At the DD-RSH-CAM level, a tin self-interstitial in LiNbO3-type magnesium metastannate shows a (+3/+4) defect level above the top of the valence band of 4.60 eV and a (+3/+4) defect level below the bottom of the conduction band of 0.96 eV.

At the r2SCAN with HSE06 band edges level, a substitutional aluminum impurity at the zinc site in spinel zinc gallate shows a (0/+1) defect level above the top of the valence band of 4.37 eV and a (0/+1) defect level below the bottom of the conduction band of 0.03 eV.

At the HSE06 hybrid DFT level, a substitutional aluminum impurity at the germanium site in trigonal potassium fluorogermanate (remark: further charges may be stable) shows a (−1/0) defect level above the top of the valence band of 1.97 eV and a (−1/0) defect level below the bottom of the conduction band of 6.77 eV.

At the r2SCAN with HSE06 band edges level, a substitutional zirconium impurity at the yttrium site in YCuSe2 in P2/m, monoclinic (Wyckoff 1f, x = 0, y = 0.5, z = 0.5) shows a (0/+1) defect level above the top of the valence band of 1.45 eV and a (0/+1) defect level below the bottom of the conduction band of 0.15 eV.